Calculations on Nb3CN2 (Amm2) with optPBE-vdW yield a volume of 12 Å³ per atom. With rSCAN, we obtain for B4PAsSb2 (Pmm2) a volume of 15 Å³ per atom.